DFT (PBE) predicts that the (10-10) surface of RuNi (R-3m) (6.0 Å film) has a surface energy σ of 2.51 J/m².

PET-MAD-S 1.6 (machine-learned potential) predicts that the (010) surface of ordered Hf0.5Ti0.5Si2 (Amm2) (7.2 Å thick film) has a surface energy σ of 2.12 J/m².

PBE+D3 gives the (100) surface of Ag2InGaSe4 (I-4) (9.0 Å film) (remark: doubtful: it includes the strain energy of another functional's geometry) a surface energy σ of 0.82 J/m².

DFT (PBEsol) gives the (10-10) surface of 4H hexagonal metallic silver (10.2 Å thick film) (remark: doubtful: it includes the strain energy of another functional's geometry) a surface energy σ of 1.07 J/m². Experiment gives Ag (Fm-3m) a mean surface energy of 1.14 J/m² (crystal-vapour).